First-principles data

clean Si(001)-2×1, band of the Si-H stretch of SiH bonded to three Si (one mode per cell) at the reacting site after the step Si2H6(g) → Si2H5* + H* (at neighbouring atoms of two dimers in one row (bare Si and bare Ge)), 2.4 nm² cell / r2SCAN+rVV10 (remark: not checked against measurements; this method's intensities are noisy on Si and Ge, and weak ones by twofold or more; the product may have lower forms) / IIR per cell (E ⊥ surface): 12 km/mol